According to r²SCAN molecular dynamics, one impact of a neutral 15 eV Ar atom on initially bare Si(100), with buckled dimers (p(2×2)), after adding 13.5 F per nm² (incident along the normal, on a line that passes 0.72 Å from F 1.0 Å above the top and 1.81 Å from Si 0.2 Å below the top, slab at 0 K, depths below the host's highest atom, negative above it) (remark: one trajectory, not a mean) has a lattice kinetic energy of the slab at time 320.1 fs of 4.46 eV. At the rev-vdW-DF2 level, the reaction TiCl4(g) + 2 (CH3)3CNH2(g) → TiN(s) + CH3C(CH2)CH3(g) + CH3C(CH3)NH(g) + CH3(g) + 4 HCl(g) (remark: this method missed its lab check, putting depositions too far uphill) shows a reaction energy from total electronic energies of 5.50 eV, a reaction free energy ΔG(T = 200 °C, pi = 1 bar for each gas) of 2.04 eV, a reaction free energy ΔG(T = 300 °C, pi = 1 bar for each gas) of 1.46 eV and a reaction free energy ΔG(T = 400 °C, pi = 1 bar for each gas) of 0.88 eV. According to harmonic transition-state theory on RPBE//rev-vdW-DF2, RhCl(PF3)2* → RhCl(PF3)* + PF3* on Rh(100) (remark: it probably has a faster way to split) has a log10 of the reverse rate coefficient in s⁻¹ per surface site at 300 °C, for unit coverages of the reacting species of 7.5 and a log10 of the reactive sticking probability at 300 °C of 0.0. At the r²SCAN-D4/SMD//B3LYP-D4 with no outer waters level, the aqueous conversion of [Cd(C2H3N3)2(H2O)4]²⁺ (octahedral, singlet, ligand bound by 2 ring N, protonated at ring N ×2) to [Cd(C2H3N3)2(H2O)3]²⁺ (trigonal bipyramidal, singlet, ligand bound by 2 ring N, protonated at ring N ×2) (balanced by liquid water; ligand, in any protonation state: 1,2,4-triazole) (remark: not checked against measurements) shows a change in standard Gibbs free energy at 25 °C of 14.0 kJ mol⁻¹. At the HISS level, magnesium substituting for silicon neighboring titanium substituting for silicon in β-silicon nitride (P6_3/m) (M_tot = 0 μ_B at q = 0, M_tot = 1 μ_B at q = -1, metastable state at q = -1) (remark: such values missed their lab check) shows a vertical emission energy for recombination of a conduction band electron with the defect in charge state 0 of 1.85 eV and a vertical photoionization energy for hole emission from charge state 0 of 4.77 eV. According to r2SCAN meta-GGA, interstitial hydrogen at the coincidence boundary between B20-type CoSi(001) and the Ti-terminated TiN(111) surface (one impurity atom per 1.15 nm², near-coincidence match of 6:15 surface cells, in-plane rotation 0°, misfit accommodated by straining TiN 1.5% and -2.4%) (remark: this method missed its lab check; an idealized interface, with no sites tried inside the TiN; r2SCAN probably overstates its magnetism; the host has moments that may be an artifact; the interface was relaxed in a higher electronic state; the conductor would break within itself first) has a Rice-Wang embrittlement energy per solute atom, signed negative for embrittlers and positive for cohesion enhancers, solute ending up on the CoSi fracture surface of -0.10 eV and a W_sep(segregated) − W_sep(clean) per unit area, solute on the CoSi fracture surface of -0.01 J m⁻². According to DD-PBE0 on HSE06 geometries, a silicon antisite on the hafnium site neighboring yttrium substituting for hafnium in hafnon (hafnium orthosilicate) (charge 0, spin 1/2, about Cs symmetry, nucleus: Si with 4 O at 1.59 to 1.70 Å, 1.7 Å from the atom with the most spin) (remark: a lower, rearranged state exists; the isotropic part lacks core polarization) has an isotropic HFCC of ²⁹Si of 30.6 MHz and a ²⁹Si dipolar hyperfine coupling T (A∥ = a_iso + 2T) of -1.06 MHz. According to r²SCAN+rVV10, an unsupported 8-cation-layer (011) slab cleaved from ferroelectric o-Hf0.5Zr0.5O2 (Pca21) (each surface takes up 3 O as peroxide per 37 Å² cell, polar direction c, Hf and Zr ordered in alternate layers) (remark: not checked against measurements) has an effective coordination number (ECoN) of cation layer 1 from the positive polar face of 6.6, an effective coordination number (ECoN) of cation layer 2 from the positive polar face of 7.0, an effective coordination number (ECoN) of cation layer 3 from the positive polar face of 6.2, an effective coordination number (ECoN) of cation layer 4 from the positive polar face of 6.5, an effective coordination number (ECoN) of cation layer 5 from the positive polar face of 6.3 and an effective coordination number (ECoN) of cation layer 6 from the positive polar face of 6.4. At the GGA-PBEsol level, the band of the O-H stretch of OH bonded to two Zn (one mode per cell) at the reacting site before the step O-H* + MoO2Cl2 → O-MoO2Cl* + HCl on amorphous InGaZnO4 with a surface OH density of 6.9 nm⁻² (simulation cell of 1.2 nm²) (remark: such values missed their lab check in r2SCAN+rVV10; one small patch, and a learned potential made the glass) shows a wave number (harmonic) of 3642 cm^-1. At the r2SCAN meta-GGA level, Pca2_1 ZrO2:Mg with 3.12% Mg on the cation sublattice and 1.56% compensating plus 3.12% uncompensated V_O on the O sublattice (zero stress, one Zr31MgO61 special quasirandom structure (SQS)) (remark: not checked against measurements) shows a K_VRH of 189 GPa and a Hill average of the shear modulus, μH of 92 GPa. According to RPBE//r²SCAN+rVV10, the reaction O-Hf(NEtMe)3* + H2S → O-Hf(NEtMe)2(SH)* + HNEtMe (co-reactant's ligand exchange; following O-H* + Hf(NEtMe)4 → O-Hf(NEtMe)3* + HNEtMe; the grafted Hf is bonded to one O and one OH of the surface) on α-cristobalite SiO2(101) with 4.9 single Si-OH groups per nm² (surface supercell of 1.63 nm²) (remark: r2SCAN+rVV10 missed its lab check on barriers; a lower path may exist; the saddle may be that of another motion) has a forward barrier, highest climb from a minimum to a saddle point of 0.42 eV, an apparent activation energy (TS relative to the separated reactants) of 0.50 eV and a reverse activation energy, taken as the largest rise from a minimum to a saddle point of 0.66 eV. According to r²SCAN+rVV10, a free-standing (100) slab of nonpolar orthorhombic (Pbcn) ZrO2 with 6 cation layers (indexed with a = 5.0 Å, b = 5.6 Å, c = 5.2 Å, 1 × (O → 2 F) per 29 Å² surface cell on each side) (remark: not checked against measurements; the Pbcn crystal isn't quite a minimum; the bare film is only metastable) has an oxygen-to-fluorine substitution energy of the bare film per O replaced by 2 F (reactant HF, byproduct H2O, negative if favorable) of -3.170 eV and an ionisation potential shift relative to the clean slab (measured from the bulk valence band maximum, averaged over the two faces) of 1.14 eV. According to RPBE on rescaled r²SCAN geometries, the V_Si–P complex in tungsten disilicide (WSi2) (I4/mmm) (remark: not checked against measurements) has a log10 of the vacancy concentration per host atom required to trap 50% of the P at 100 °C of -101.5, a log10 of the vacancy concentration per host atom required to trap 50% of the P at 400 °C of -56.2 and a log10 of the vacancy concentration per host atom required to trap 50% of the P at 800 °C of -35.3. According to LC-ωPBE-D3(BJ)/SMD//B3LYP-D4, the aqueous cleavage of the Si-O bond of Si(OH)3-OB(OH)3⁻ (a cluster model of borosilicate glass) by HF2⁻ with NH4⁺ (1 M pre-complexed etchant, +3 explicit H2O, associative route) (remark: this method missed its lab check; the change with temperature is unreliable) has a per-bond log10 TST rate (rate in s⁻¹) for 1 M preassociated etchant at T = 80 °C of 3.6. According to ωB97M-V/SMD//B3LYP-D4 with no outer waters, the aqueous conversion of [Ru(NO3)(OH)3(H2O)2] (octahedral, triplet, ligand bound by 1 O) to [Ru(NO3)(OH)3(H2O)] (trigonal bipyramidal, singlet, ligand bound by 1 O) (balanced by liquid water; ligand, in any protonation state: nitrate) (remark: not checked against measurements) has a change in standard Gibbs free energy at 25 °C of -8.2 kJ mol⁻¹. According to LAK on r²SCAN geometries, CdTe (F-43m) with Sb on 6.25% of the Te sites (9.0×10²⁰ cm⁻³) (periodic array of neutral dopants, at the undoped r2SCAN+rVV10 lattice, no spin-orbit coupling) (remark: the same calculation in HSE06 missed its lab check) has an increase in the optical gap ΔEg,opt of 0.193 eV. At the r2SCAN meta-GGA level, an O atom (neighbours Zn at 1.90 Å (which has 4 O), Zn at 1.97 Å (4 O), Zn at 2.00 Å (4 O), Zn at 2.09 Å (5 O); 3.06 Å from the defect) at an O vacancy with one H 4.0 Å away (charge -1; as H on metal; the missing O was bonded to 2 Ga and 2 Zn; the metals nearest to the vacant site are Ga at 1.3 Å, Zn at 1.8 Å, Zn at 2.0 Å, Zn at 3.1 Å and Ga at 3.6 Å) in In-Ga-Zn oxide (amorphous, 1:3:6 metal atomic ratio) (remark: not checked against measurements; a learned potential made the glass; metals trap two of the electrons, and in HSE06 such forms are almost never as stable as charge +1; includes a lasting rearrangement of the glass; without the cell's charged background, about 0.2 eV higher per unit of positive charge; with the core hole its sign may differ) shows an initial-state O 1s core-level shift (CLS) from the mean O binding energy in the defect-free film of -0.06 eV and an O 1s binding energy shift without final-state effects, relative to the same atom in the absence of the defect of 0.80 eV. According to r²SCAN + transition-state theory with a kT/h prefactor, a normal As–As bond in the vicinity of the GaAs(001)/Al2O3 interface (GaAs with As termination) (1.0 Å into the GaAs from interface 1, the upper As-terminated (001) face of GaAs against Al2O3, total charge 0, reaction: As-As + NH3 → As-NH2 + H-As) (remark: one path at one site in one model; not checked against measurements) has a log10 kf (kf in s⁻¹, ZPE-corrected) at 125 °C of -10.3 and a log10 kf (kf in s⁻¹, ZPE-corrected) at 400 °C of -0.6. According to r²SCAN+rVV10, a free-standing (10-10) film of 6 cation layers cut from wurtzite (P63mc) ZnO (2×1 cell, bare, doped with 1 Ca for Zn per 34 Å² cell, dopants in the second cation layer) (remark: not checked against measurements) has a solution energy (taking up rock-salt CaO and giving off wurtzite ZnO) of 0.593 eV per Ca and a dopant-induced shift in the vacuum-level step ΔE_vac (dopant side minus far side) of 0.22 eV. According to HSE06 hybrid DFT, interstitial gallium diffusion in theta-aluminum oxide (C2/m) (path: the lowest for long-range travel along one line, charge +3) (remark: a rival form or path lies close; not checked against measurements) has a migration volume ΔVm = ∂Em/∂P of -0.7 Å³, a strain derivative of the migration barrier for biaxial strain in the (001) plane (tensile positive) of -42 meV/% and a strain derivative of the migration barrier for uniaxial stress along [100] (tensile strain positive) of 17 meV/%. At the r2SCAN meta-GGA level, a Zn atom (bonded to 4 O; 3.91 Å from the defect) at an O vacancy (charge 0; the missing O was bonded to 2 Ga and 1 Zn; nearest metals Ga at 1.3 Å, Ga at 1.5 Å, Zn at 2.6 Å, Zn at 3.1 Å and Zn at 3.1 Å) in amorphous Ga-Zn oxide (Ga:Zn = 1:5) (remark: not checked against measurements; a learned potential made the glass; with the core hole its sign may differ) shows an initial-state Zn 1s core-level shift (CLS) from the mean Zn binding energy in the defect-free film of -0.45 eV and a Zn 1s binding energy shift without final-state effects, relative to the same atom in the absence of the defect of -0.37 eV. At the r²SCAN molecular dynamics level, the Al primary knock-on atom (PKA) in aluminum arsenide (AlAs) (F-43m) (primary knock-on atom with 4 bonds to As, initial kinetic energy 10.9 eV, directed along [0.27 -0.77 1], 48° from head-on with a bonded neighbor, aimed 1.0 Å wide of the Al atom 3.9 Å ahead, one 144-atom simulation at 0 K) shows a PKA displacement at t = 35.69 fs of 2.49 Å, a PKA displacement at t = 55.44 fs of 3.28 Å, a PKA displacement at t = 83.64 fs of 3.93 Å, a PKA displacement at t = 122.59 fs of 4.65 Å, a PKA displacement at t = 181.03 fs of 4.88 Å and a PKA displacement at t = 273.56 fs of 5.05 Å. According to CCSD(T)//ωB97X-D3(BJ), gaseous GeCl2(SMe2) (name: dichloro(dimethyl sulfide)germanium) (remark: not checked against measurements) has a VIE of 9.02 eV, a first adiabatic ionization energy of 8.41 eV, an AEA (anion consists of loosely bound fragments) of 1.01 eV and a VDE of the anionic complex of weakly interacting fragments of 1.96 eV. At the PBEsol ΔSCF on r²SCAN geometries level, As on N's site next to a vacancy of Ga in wurtzite GaN (P63mc) (charge -3, atom: N with 3 Ga at 1.84 to 1.86 Å, 2.2 Å from the defect) (remark: such values missed their lab check) shows a N 1s BE shift vs. pristine crystal of -2.45 eV. At the HSE06-D3(BJ)//r²SCAN+rVV10 level, the reaction O-TiI3* + H2O → O-TiI2(OH)* + HI (co-reactant's ligand exchange; following O-H* + TiI4 → O-TiI3* + HI; the grafted Ti is bonded to one O and one OH of the surface) on hydroxylated anatase TiO2(001) with 4.7 terminal OH/nm² (surface supercell of 1.28 nm²) (remark: not checked against measurements) shows an adsorption energy before reaction, E(adsorbed) − E(separated) of -0.95 eV, a reaction energy with both reactants and products at infinite separation of 0.11 eV, a reaction energy from separated reactants to separated products, best site found of -0.09 eV, a pre-desorption reaction energy, from separated reactants to adsorbed products of 0.01 eV and an E_des of the gaseous product of 0.10 eV. At the binary-encounter-Bethe (BEB) theory on Hartree-Fock orbitals with an ωB97M-V threshold level, gaseous Sc(OAc)3 (name: tris(acetato)scandium) (remark: not checked against measurements) shows a peak value of the total electron ionisation cross-section Q_ion of 23.0 Å² and an electron ionization (EI) cross-section peak energy of 92 eV. At the GGA-PBEsol level, BaZrO3 perovskite with 2 Bi on Ba sites and 1 barium vacancy per 8 f.u. (energetically most favorable arrangement found, stress-free cell (P4mm)) (remark: not checked against measurements) shows a computed band-gap energy of 3.48 eV. According to rev-vdW-DF2, SiH3N(CH3)2* dissociation into SiH2N(CH3)2* and H* on Si-terminated C54 TiSi2(111) with 8.8 Si adatoms per nm² (A = 1.36 nm²) (remark: not checked against measurements) has a ΔE of reaction with adsorbates at infinite separation of -0.24 eV. According to r²SCAN+rVV10, cubic zinc-blende AlN with 4.17% of the cations substituted by Ga and 4.17% by Y (zero stress, one Al44Ga2Y2N48 special quasirandom structure (SQS)) has a mean Bader net atomic charge on aluminum of 2.49 e, a mean Bader net atomic charge on yttrium of 1.95 e, a mean Bader net atomic charge on gallium of 1.62 e and a mean Bader net atomic charge on nitrogen of -2.43 e. According to r²SCAN on HSE06 geometries, silver substituting for aluminum in w-aluminum nitride (charge +1, spin 3/2, about C3v symmetry, nucleus: N with 3 Al at 1.88 to 1.90 Å and 1 Ag at 2.12 Å, 2.12 Å from the atom with the most spin, mean of 3 alike) has a CQ(¹⁴N) of 3.99 MHz and a Voronoi atomic spin population ρ of 0.494 electrons. According to r²SCAN+rVV10, tetragonal (P42/nmc) Hf0.5Zr0.5O2 with N on 3.12% of the anion sites and compensating vacancies on 1.56% of the O sites (clamped to the polar phase's (111) plane at -2% biaxial strain, in its own lowest orientation, one quasi-random Hf16Zr16O61N2 cell) (remark: this method missed its lab check; the tetragonal cell is distorted, and is tetragonal only on average; linear only in small fields; functionals disagree widely) has an average low-frequency dielectric constant at constant strain of 38.2, a clamped out-of-plane static dielectric constant, with the fourfold axis tilted about 55° from the normal of 49.7, a smallest principal component of the clamped static dielectric tensor of 19.3, an intermediate principal low-frequency dielectric constant at constant strain, ionic plus electronic of 34.6 and an ε_max^S (static, largest principal value) of 60.6. According to HSE06 on r²SCAN geometries, an O atom (bonded to 3 In and 1 Zn; 2.88 Å from the defect) at an O vacancy with one H 2.5 Å away (charge -1; as H on metal; the missing O was bonded to 3 In and 1 Ga; the metals nearest to the vacant site are Ga at 1.6 Å, In at 2.1 Å, In at 2.2 Å, In at 2.4 Å and In at 3.6 Å) in amorphous In-Ga-Zn oxide (In:Ga:Zn = 10:1:1) (remark: such values missed their lab check; a learned potential made the glass; the structure isn't a minimum in HSE06; metals trap two of the electrons, and in HSE06 such forms are almost never as stable as charge +1) has a ¹⁷O quadrupole coupling C_Q (eQV_zz/h) of -3.10 MHz.